First-principles data

InAlBSb3 (Pmn21) | PET-OMAD-S (machine-learned potential) | shear modulus (Hill average) 28.27 GPa | Young's modulus (Hill average) 72.67 GPa | Poisson's ratio (Hill average) 0.285 | Vickers hardness (empirical estimate) 4.268 GPa | longitudinal speed of sound in a polycrystal 4.152 km/s | transverse speed of sound in a polycrystal 2.275 km/s
Si3CO8 (C2, No. 5) | r²SCAN | shear modulus (Hill average) 26.57 GPa | Young's modulus (Hill average) 69.98 GPa | Poisson's ratio (Hill average) 0.317 | longitudinal speed of sound in a polycrystal 6.682 km/s | transverse speed of sound in a polycrystal 3.460 km/s
Al5Nb (Amm2, No. 38) | PET-OMAD-S (machine-learned potential) | shear modulus (Hill average) 52.54 GPa | Young's modulus (Hill average) 134.5 GPa | Poisson's ratio (Hill average) 0.280 | longitudinal speed of sound in a polycrystal 6.642 km/s | transverse speed of sound in a polycrystal 3.673 km/s | elastic Debye temperature 481.6 K
HgZnSTe (R3m) | MACE-MPA-0 (machine-learned potential) | shear modulus (Hill average) 15.69 GPa | Young's modulus (Hill average) 41.90 GPa | elastic constant C11 62.57 GPa | elastic constant C12 30.31 GPa | elastic constant C13 27.85 GPa | elastic constant C33 88.02 GPa
AgPd4Y (F-43m, No. 216) | PET-OMat-S (machine-learned potential) | shear modulus (Hill average) 45.30 GPa | Young's modulus (Hill average) 120.9 GPa | elastic constant C11 169.3 GPa | elastic constant C12 98.53 GPa | elastic constant C44 53.43 GPa | Poisson's ratio (Hill average) 0.335
WNbC (P4/nmm, No. 129) | PET-MAD-S 1.6 (machine-learned potential) | shear modulus (Hill average) 132.6 GPa | Young's modulus (Hill average) 342.9 GPa | elastic constant C11 412.2 GPa | elastic constant C12 208.1 GPa | elastic constant C13 183.8 GPa | elastic constant C33 512.8 GPa
ZrVC (I-42d) | PET-MAD-S 1.6 (machine-learned potential) (remark: doubtful: the cell is unstable against strain in DFT) | shear modulus (Hill average) 88.71 GPa | Young's modulus (Hill average) 227.9 GPa | elastic constant C11 357.7 GPa | elastic constant C12 65.28 GPa | elastic constant C13 106.6 GPa | elastic constant C33 316.3 GPa
Ga2PdCuTi2 (P-6m2, No. 187) | PET-OMAD-S (machine-learned potential) | shear modulus (Hill average) 53.80 GPa | Young's modulus (Hill average) 142.2 GPa | elastic constant C11 247.5 GPa | elastic constant C12 108.4 GPa | elastic constant C13 85.52 GPa | elastic constant C33 169.1 GPa